Formula, Case, Functional, Remark, "Solute binding energy at the most stable site relative to an interstitial site in bulk Si, negative if bound [eV]"
interstitial Cu at the Σ5 (310)[001] symmetric tilt grain boundary in diamond-cubic Si, "in charge state 0, with 0.94 nm² of boundary area per solute atom", DD-PBE0, not checked against measurements; its electronic state is unsure, -0.39